DFT results

Crystal  System  Functional  Remark  Result
an N vacancy near the interface of Si3N4 on the polar faces of Al0.25Ga0.75N  1.2 Å into the amorphous Si3N4 from interface 1, the metal face, (0001), of Al0.25Ga0.75N against Si3N4, at a site bonded to 1 Ga + 2 Si  HSE06  one site in one model; the glass itself may hold the carrier; this method missed its lab check  transition level above valence band of amorphous Si3N4 (0/-1) 2.46 eV; transition level below conduction band of amorphous Si3N4 (0/-1) 1.98 eV
gas-phase dissociation OCH2CF3⁺ (rearranged) → CF3CH2⁺ (rearranged) + O  parent molecule: 2,2,2-trifluoroethoxyl radical  ωB97M-V//ωB97X-D3(BJ)  not checked against measurements  dissociation energy at 0 K 5.03 eV
reaction [Fe(H$_2$O)$_6$]³⁺ + C$_3$H$_3$N$_2$⁻ ⇌ [Fe(C$_3$H$_4$N$_2$)(OH)(H$_2$O)$_4$]²⁺ + H$_2$O in aqueous solution  ligand, in any protonation state: pyrazole  PBE0-D3(BJ)/SMD//B3LYP-D4 with no outer waters  the same calculation in ωB97M-V/SMD missed its lab check; the method's mean absolute error on like measurements is 8.8 log units  log10 of the binding constant at 25 °C 31.0
electron-attachment-induced fragmentation of vapor-phase InI$_3$ into InI$_2$⁻ and neutral I  -  ωB97M-V//ωB97X-D3(BJ)  not checked against measurements  thermochemical threshold energy at 0 K -0.79 eV
electron-induced heterolytic dissociation SiH$_2$(CO) → SiH$_2$⁻ + CO⁺ in the gas phase  -  B2GP-PLYP-D3(BJ)//ωB97X-D3(BJ)  not checked against measurements  thermochemical threshold energy at 0 K 14.04 eV
gaseous TaCl5(PH3)  -  PBE0-D3(BJ)  -  dipole moment 3.81 D; HOMO energy -8.54 eV; calculated HOMO-LUMO gap 5.24 eV; zero-point energy 88.7 kJ/mol; standard entropy at 298 K 463 J/(mol K); harmonic wavenumber of the strongest infrared band 356 cm-1
oxygen-vacancy–chlorine complex near the amorphous SiO$_2$/amorphous InGaZnO$_4$ interface (model no. 2)  0.5 Å from interface 2 on the amorphous InGaZnO$_4$ side  HSE06  one site in one model; the defect moves or rebonds away from this site; a lower structure may be missing; includes a wider rearrangement of the stack; not checked against measurements  passivation reaction energy (negative if exothermic) exchanging atoms with Cl2 molecules (Fermi level at mid-gap of amorphous InGaZnO4) -0.51 eV; passivation reaction energy (negative if exothermic) from HCl, releasing 1/2 H2 (Fermi level at mid-gap of amorphous InGaZnO4) 0.47 eV
t-phase ZrO$_2$ (P42/nmc) with 3.12% Sr (cation-site basis) and 1.56% compensating O vacancies (O-site basis)  polar-phase (111) in-plane lattice, ε$_∥$ = +1%, this phase in its lowest-energy epitaxial orientation, single quasirandom Zr$_{31}$SrO$_{63}$ supercell  HSE06 on r2SCAN+rVV10 geometries  the same calculation in r2SCAN+rVV10 missed its lab check  energy relative to the polar Pca21 film 20.3 meV per formula unit
a-InGaZnO$_4$ at a low density of 4.75 g/cm³  O atom (bonded to 2 In and 1 Ga; 2.84 Å from the defect) at an O vacancy holding one H (charge -1; as H on metal; the missing O was bonded to 2 Ga and 1 Zn; nearest metals Zn at 1.7 Å, Ga at 1.7 Å, Ga at 2.9 Å, Ga at 3.5 Å and In at 3.8 Å)  r2SCAN  not checked against measurements; a learned potential made the glass; metals trap two of the electrons, and in HSE06 such forms are almost never as stable as charge +1; without the cell's charged background, about 0.2 eV higher per unit of positive charge; with the core hole its sign may differ  initial-state O 1s binding-energy shift (relative to its element's mean in the defect-free film) -0.34 eV; initial-state O 1s binding-energy shift (relative to the same atom without the defect) -0.20 eV
electron-induced loss of a singly charged fluorine cation from gas-phase MoF$_4$(OH) leaving neutral MoF$_3$(OH) and 2 free electrons  -  ωB97M-V//ωB97X-D3(BJ)  not checked against measurements  thermochemical threshold energy at 0 K 21.67 eV
gaseous AlCl  name: aluminium monochloride  B2GP-PLYP-D3(BJ)//ωB97X-D3(BJ)  not checked against measurements; more diffuse functions might bind the anion more  adiabatic electron affinity 0.09 eV; anion vertical detachment energy 0.17 eV
tetragonal (P42/nmc) HfO2 with La on 6.25% of the cation sites and compensating vacancies on 1.56% of the O sites  clamped to the polar phase's (111) plane at +1% biaxial strain, in its own lowest orientation, one quasi-random Hf30La2O63 cell  LDA  not checked against measurements; the tetragonal cell is distorted, and is tetragonal only on average  shortest edge of the pseudocubic cell 5.068 Å; middle edge of the pseudocubic cell 5.089 Å; longest edge of the pseudocubic cell 5.124 Å